Computed values

compound	functional	distance to the nearest Pt atom (at its lowest site) [Å]	height above the clean surface's outermost atom (at its lowest site) [Å]	Bader charge (at its lowest site) [e]	magnitude of its Hirshfeld spin moment (at its lowest site) [μB]
Mn_1 on Pt(111)	r2SCAN+rVV10	2.51	1.92	0.94	4.59